TeS2 (space group C2) | HSE06+D3 | calculated band gap: 2.18 eV
Sc₂ZrCoCu₂Al₃(010) (space group Amm2, no. 38), 22.6-Å-thick slab | HSE06 hybrid DFT | calculated band gap: 0.00 eV
TaMo3 (space group P4/nmm), (101) surface, 9.2 Å film | DFT (PBEsol) | surface energy: 3.64 J/m²
ThOI₂ (space group R3m, no. 160), isolated sheet, 2L | DFT-LDA | electron affinity: 4.51 eV
Pt5Al3 (space group Pbam), Pd substituting for Pt (next to 5 Al and 7 Pt), 1 in 20 | optB88-vdW | density of states within about 0.4 eV of the Fermi level: 0.290 states/eV per atom
CaAl2O4 (space group P21/m) | DFT-LDA | calculated widest gap near the Fermi level: 4.966 eV | calculated gap between filled and empty levels: 4.966 eV
YScPd₂Ga₂(112̄0) (space group P3̄m1, no. 164), 8.8-Å-thick slab | vdW-DF3-opt1 | density of states within about 0.2 eV of the Fermi level: 0.863 states/eV per atom
Nb₃V₈Ru (space group R3m, no. 160) | HSE06 hybrid DFT | density of states within about 0.4 eV of the Fermi level: 0.477 states/eV per atom
Ti4Ir2Co (space group R-3m), neutral Co-on-Ir antisite, 28-atom cell | r2SCAN meta-GGA | density of states within about 0.4 eV of the Fermi level: 0.736 states/eV per atom | spin polarisation near the Fermi level: 29.66 % | largest spin moment on one atom: 1.470 μB
Na₅GaGe₂ (space group P2₁/m, no. 11) | AM05 | calculated gap between filled and empty levels: 0.000 eV
Nb₂Si (space group I4/mcm, no. 140) | mBEEF | volume: 16.0 Å³ per atom
Y₃ScO₆ (space group R3̄, no. 148), Au on the Sc site (site 1 of 2), 1 in every 4 substituted | DD-PBE0 (remark: doubtful) | calculated widest gap near the Fermi level: 3.265 eV
As₄O₂SeS₃ (space group Cm, no. 8) | SOGGA (remark: doubtful: it includes the strain energy of another functional's geometry) | energy of mixing from As2OS2 and As2OSe2 in the C2/m structure: 3.367 meV/atom
Lu2MoO6 (space group I-42m), (101) surface, 15.4 Å film | HISS | calculated band gap: 5.29 eV
Ba₂AgO₂F (space group R3̄m, no. 166) | r2SCAN meta-GGA | volume: 22.6 Å³ per atom
CaZnIn (space group P-62m), (10-10) surface, 6.3 Å film | HSE06 hybrid DFT | calculated band gap: 0.00 eV
YInI₆, neutral Y vacancy in a sheet, supercell of 32 atoms | r2SCAN meta-GGA | ionization potential: 6.60 eV
Heusler TiNi₂Sn(110), 6.4-Å-thick slab | r2SCAN+rVV10 | density of states within about 0.2 eV of the Fermi level: 0.905 states/eV per atom
ZrTi₂VN₄ (space group F222, no. 22), neutral vanadium vacancy, supercell of 32 atoms | HSE03 | largest spin moment on one atom: 1.877 μB
Ca3Cu7MgZn (space group R3m) | r2SCAN meta-GGA | bulk modulus: 72 GPa
Mg2Cu4Si2S2SbTe5 (space group P1), close pair | rev-vdW-DF2 (remark: doubtful: it includes the strain energy of another functional's geometry) | interaction energy of the pair (negative for attraction): -0.289 eV
Ag₂ZnAsS₄ (space group I4̄, no. 82), neutral Zn vacancy, supercell of 32 atoms | r2SCAN+D3(BJ)-ATM | density of states within about 0.4 eV of the Fermi level: 0.281 states/eV per atom
HfAgGe₂(100) (space group P4/nmm, no. 129), 7.7-Å-thick slab | HSE06 hybrid DFT (remark: doubtful: it includes the strain energy of another functional's geometry) | surface energy: 1.58 J/m²
Hf₃ZrBi₂As₂ (space group P3m1, no. 156), P on the As site (next to 6 Hf), 1 in every 8 substituted | DFT (PBEsol) | density of states within about 0.4 eV of the Fermi level: 0.300 states/eV per atom